[rev-vdW-DF2] reaction Ru(cymene)(chd)* → Ru(cyclo[CH2CHCHCHCHCH])(cymene)* + H* on Ru(10-15) precovered with 5.9 O per nm², 1.69 nm² cell, chd: 1,3-cyclohexadiene, cymene: p-cymene (remark: this method missed its lab check on clean surfaces' barriers; the barrier may be far too high, as the path may not begin at the reactant's lowest pose; the layer rearranges into a higher form than its reference, and a lower one may exist; the search may have missed a lower arrangement of the layer; it binds differently on the clean surface): TS energy shift, covered minus clean surface, gas-referenced = 3.03 eV
[r2SCAN+rVV10//rev-vdW-DF2] the reaction CH3CH2OH* → CH2CH2OH* + H* on Mo(110) precovered with 2.3 (EtCp) per nm², 1.75 nm² cell (remark: the same calculation in rev-vdW-DF2 missed its lab check on clean surfaces' barriers; it binds differently on the clean surface; the clean surface's cell may differ in width): TS energy shift, covered minus clean surface, gas-referenced = 0.61 eV
[optB88-vdW//rev-vdW-DF2] surface reaction Si₂Cl₆* → SiCl₂SiCl₃* + Cl* on silicon-terminated NbSi₂(101̄2) precovered with 3.3 N(CH₃)₂/nm², A = 1.53 nm² (remark: the same calculation in rev-vdW-DF2 missed its lab check on clean surfaces' barriers; the layer rearranges into a higher form than its reference, and a lower one may exist; the search may have missed a lower arrangement of the layer; getting through the layer probably has a higher barrier; it binds differently on the clean surface): TS energy shift, covered minus clean surface, gas-referenced = -0.39 eV
[r2SCAN+rVV10//rev-vdW-DF2] step SiF₄* → SiF₃* + F* on F-precovered CsCl-type RuSi(110) (Ru/Si termination, 12.3 F nm⁻²), A = 0.97 nm² (remark: the same calculation in rev-vdW-DF2 missed its lab check on clean surfaces' barriers; the layer has a lower arrangement that the search missed; the surface itself rearranges; counts from the reactant's rearranged layer; may include a further rebuilding of the surface; it binds differently on the clean surface): TS energy shift, covered minus clean surface, gas-referenced = 0.87 eV
[RPBE//rev-vdW-DF2] the reaction Rh(C2H4)2(acac)* → Rh(CH3C(O)CHC(CH2)O)(C2H4)2* + H* on Rh(111) precovered with 10.2 O per nm², 1.57 nm² cell, acac: acetylacetonate (remark: it binds differently on the clean surface): TS energy shift, covered minus clean surface, gas-referenced = 1.01 eV
[rev-vdW-DF2] reaction Ni(tmeda)Cl2* + Si* → Ni(tmeda)Cl* + SiCl* on Ni/Si-terminated NiSi(111) precovered with 2.6 Si per nm², 1.54 nm² cell, tmeda: tetramethylethylenediamine (remark: this method missed its lab check on clean surfaces' barriers; the clean surface's cell may differ in width; the clean surface's value is doubtful; further bonds break past the saddle; it binds differently on the clean surface): TS energy shift, covered minus clean surface, gas-referenced = 0.16 eV
[r2SCAN+rVV10//rev-vdW-DF2] reaction NiCp(NO)* → Ni(cyclo[CCHCHCHCH])(NO)* + H* on Si-terminated NiSi2(111) precovered with 5.2 I per nm², A = 1.15 nm² (remark: the same calculation in rev-vdW-DF2 missed its lab check on clean surfaces' barriers; it binds differently on the clean surface): TS energy shift, covered minus clean surface, gas-referenced = 0.86 eV
[optB88-vdW//rev-vdW-DF2] reaction Cu(Me-amd)* → Cu(CH3NC(CH3)NCH2)* + H* on Al-terminated θ-CuAl2(001) precovered with 21.9 Cu per nm², 1.46 nm² cell, Me-amd: N,N'-dimethylacetamidinate (remark: the same calculation in rev-vdW-DF2 missed its lab check on clean surfaces' barriers; the layer has a lower arrangement that the search missed; the surface itself rearranges; counts from the reactant's rearranged layer; the top may be too high, as its layer is in a higher form than the reactant's; the layer is metastable; the clean surface was searched harder than the layer; the clean surface's value is doubtful): TS energy shift, covered minus clean surface, gas-referenced = 0.88 eV
[RPBE//rev-vdW-DF2] surface reaction AlH(CH₃)₂(a) → AlH(CH₃)(a) + CH₃(a) on Al-terminated Al₃Ti(110) with F preadsorbed at 15.0 atoms nm⁻², A = 1.4 nm² (remark: the layer has a lower arrangement that the search missed; the barrier may be too high, as the path starts above the reactants' lowest state; the saddle has no imaginary mode on a rigid slab; the surface itself rearranges; the layer rearranges into a higher form than its reference, and a lower one may exist; may include a further rebuilding of the surface; the saddle is mainly another motion than the bond's breaking; it binds differently on the clean surface; the clean surface's value is doubtful): TS energy shift, covered minus clean surface, gas-referenced = 2.24 eV
[optB88-vdW//rev-vdW-DF2] the reaction Ti(C6H6)2* → Ti(cyclo[CCHCHCHCHCH])(C6H6)* + H* on Si-terminated C54-TiSi2(111) precovered with 7.7 CH3 per nm², 1.82 nm² cell (remark: the same calculation in rev-vdW-DF2 missed its lab check on clean surfaces' barriers; the surface itself rearranges; the layer rearranges into a higher form than its reference, and a lower one may exist; the barrier may be too low, as DFT didn't follow the whole path; it binds differently on the clean surface): TS energy shift, covered minus clean surface, gas-referenced = 2.14 eV
[rev-vdW-DF2] reaction Co(EtCp)2* → Co(EtCp)* + (EtCp)* on Si-terminated CoSi2(111) precovered with 16.1 Si per nm², A = 1.49 nm² (remark: this method missed its lab check on clean surfaces' barriers; DFT didn't follow the whole path; it binds differently on the clean surface; the clean surface's value is doubtful): TS energy shift, covered minus clean surface, gas-referenced = -0.16 eV
[RPBE//rev-vdW-DF2] surface reaction SiHCl₃_ad → SiCl₃_ad + H_ad on Si-terminated Mo₃Si(110) in the presence of 16.3 coadsorbed O per nm², A = 1.35 nm² (remark: the surface itself rearranges; counts from the reactant's rearranged layer; the top may be too high, as its layer is in a higher form than the reactant's; the search may have missed a lower arrangement of the layer; may include a further rebuilding of the surface; only an estimate, as no saddle converged; it binds differently on the clean surface; the clean surface's value is doubtful): TS energy shift, covered minus clean surface, gas-referenced = 1.39 eV
[optB88-vdW//rev-vdW-DF2] the reaction Si2Cl6* → 2 SiCl3* on Si-terminated IrSi(011) (axes b < a < c) precovered with 7.6 Cl per nm², 1.57 nm² cell (remark: the same calculation in rev-vdW-DF2 missed its lab check on clean surfaces' barriers; the layer rearranges into a higher form than its reference, and a lower one may exist; only an estimate, as no saddle converged; the clean surface's value is doubtful; it binds differently on the clean surface): TS energy shift, covered minus clean surface, gas-referenced = 2.68 eV
[RPBE//rev-vdW-DF2] elementary step Al(CH₃)₂Cl* → Al(CH₃)₂* + Cl* on NiAl(110) (Al/Ni termination) precovered with 3.0 ethylcyclopentadienyl (EtCp) per nm², A = 1.64 nm² (remark: getting through the layer probably has a higher barrier; it binds differently on the clean surface; the clean surface's cell may differ in width): TS energy shift, covered minus clean surface, gas-referenced = 1.43 eV
[r2SCAN+rVV10//rev-vdW-DF2] reaction RhF6* → RhF5* + F* on Si-terminated MnP-type RhSi(011) (axes b < a < c) precovered with 3.8 N(CH3)2 per nm², A = 1.58 nm² (remark: the same calculation in rev-vdW-DF2 missed its lab check on clean surfaces' barriers; the layer rearranges into a higher form than its reference, and a lower one may exist; the clean surface's value is doubtful): TS energy shift, covered minus clean surface, gas-referenced = -0.47 eV
[optB88-vdW//rev-vdW-DF2] transfer of one hydrogen atom from N₂H₄* to the surface, leaving NH₂NH*, on Ir(211) initially covered with 1.6 Cp rings/nm², A = 1.82 nm² (remark: the same calculation in rev-vdW-DF2 missed its lab check on clean surfaces' barriers; the clean surface's cell may differ in width): TS energy shift, covered minus clean surface, gas-referenced = 0.33 eV
[r2SCAN+rVV10//rev-vdW-DF2] reaction Pt(CO)* → Pt* + CO* on Si-terminated PtSi(011) (axes b < a < c) precovered with 12.7 Pt per nm², A = 1.58 nm² (remark: the same calculation in rev-vdW-DF2 missed its lab check on clean surfaces' barriers; the layer has a lower arrangement that the search missed; the barrier may be too high, as the path starts above the reactants' lowest state; the surface itself rearranges; counts from the reactant's rearranged layer; the top may be too high, as its layer is in a higher form than the reactant's; the layer is metastable): TS energy shift, covered minus clean surface, gas-referenced = -1.01 eV
[RPBE//rev-vdW-DF2] the reaction TiCpCl3* → Ti(cyclo[CCHCHCHCH])Cl3* + H* on Al-terminated γ-TiAl(110) precovered with 6.6 H per nm², 1.37 nm² cell (remark: the layer has a lower arrangement that the search missed; counts from the reactant's rearranged layer; the top may be too high, as its layer is in a higher form than the reactant's; it binds differently on the clean surface): TS energy shift, covered minus clean surface, gas-referenced = -0.58 eV
[optB88-vdW//rev-vdW-DF2] reaction IrCl(CO)₃* + H* → Ir(CO)₃* + HCl* on Al/Ir-terminated IrAl(110) precovered with 7.8 H per nm², A = 1.02 nm² (remark: the same calculation in rev-vdW-DF2 missed its lab check on clean surfaces' barriers; the layer rearranges into a higher form than its reference, and a lower one may exist; the clean surface's value is doubtful): TS energy shift, covered minus clean surface, gas-referenced = 0.42 eV
[optB88-vdW//rev-vdW-DF2] the reaction SiH3N(CH3)2* → N(CH3)2* + SiH3* on Si-terminated tetragonal MoSi2(112) precovered with 3.6 (Cp) per nm², 1.65 nm² cell (remark: the same calculation in rev-vdW-DF2 missed its lab check on clean surfaces' barriers; the layer rearranges into a higher form than its reference, and a lower one may exist; the search may have missed a lower arrangement of the layer; it binds differently on the clean surface; the clean surface's cell may differ in width): TS energy shift, covered minus clean surface, gas-referenced = 1.83 eV
[r2SCAN+rVV10//rev-vdW-DF2] elementary step Si₃H₈* → SiH₃SiHSiH₃* + H* on CoSi(100) (Co/Si termination, PF₃ precoverage 4.3 nm⁻²), A = 1.17 nm² (remark: the same calculation in rev-vdW-DF2 missed its lab check on clean surfaces' barriers; the slab's lower magnetic state isn't used; the clean surface's value is doubtful; further bonds break past the saddle): TS energy shift, covered minus clean surface, gas-referenced = 3.55 eV
[r2SCAN+rVV10//rev-vdW-DF2] decomposition of Rh(C₂H₄)₂* to Rh(C₂H₄)* + C₂H₄* on the (110) face of RhAl terminated by both aluminum and rhodium and carrying 11.9 Al adatoms per square nanometer, A = 1.01 nm² (remark: the same calculation in rev-vdW-DF2 missed its lab check on clean surfaces' barriers; it binds differently on the clean surface): TS energy shift, covered minus clean surface, gas-referenced = -1.88 eV
[r2SCAN+rVV10//rev-vdW-DF2] the reaction WOF4* → WOF3* + F* on Si-terminated tetragonal WSi2(112) precovered with 5.6 I per nm², 1.24 nm² cell (remark: the same calculation in rev-vdW-DF2 missed its lab check on clean surfaces' barriers; the layer has a lower arrangement that the search missed; the surface itself rearranges; the layer rearranges into a higher form than its reference, and a lower one may exist; may include a further rebuilding of the surface; it binds differently on the clean surface; the clean surface's value is doubtful): TS energy shift, covered minus clean surface, gas-referenced = 1.36 eV
[RPBE//rev-vdW-DF2] reaction ScCp2Cl* → ScCp2* + Cl* on Al/Sc-terminated Al3Sc(111) precovered with 6.9 CH3 per nm², A = 2.03 nm² (remark: it binds differently on the clean surface): TS energy shift, covered minus clean surface, gas-referenced = 1.48 eV
[RPBE//rev-vdW-DF2] the reaction Ni(CH2CHCH2)(Cp)* → Ni(CH2CCH2)(Cp)* + H* on Ni-terminated δ-Ni2Si(100) (axes b < a < c) precovered with 7.6 H per nm², 1.05 nm² cell (remark: the surface itself rearranges; the layer rearranges into a higher form than its reference, and a lower one may exist; only an estimate, as no saddle converged; it binds differently on the clean surface): TS energy shift, covered minus clean surface, gas-referenced = 0.91 eV